Computed values

crystal  symmetry  case  functional  remark  surface energy [J/m²]
V₂RhPt₃  Pmm2, #25  (1 1 0) surface plane, thickness t = 8.7 Å  r²SCAN+SOC  -  2.2
NiCu₂Zn₃  P-3m1, #164  (10-10) surface plane, thickness t = 7.1 Å  HSE06  doubtful: it includes the strain energy of another functional's geometry  1.5